## skutterudite PrRu4Sb12, Pr 3d, reference: fcc praseodymium, in space group 225
r²SCAN results
core-level shift (CLS): 1.55 eV
core-level shift excluding final-state screening: 1.26 eV
final-state part of the XPS binding energy shift: 0.29 eV